CsCl-type OsHf, (110) slab, 6.8 Å thick by PBE -> near-Fermi-level density of states (DOS, window half-width ≈ 0.2 eV) 0.840 states/eV per atom
trigonal CSi3 (P3m1) by PBEsol -> near-Fermi-level density of states (DOS, window half-width ≈ 0.2 eV) 0.246 states/eV per atom, mean magnitude of the group velocity on the Fermi surface 5.515 10⁵ m/s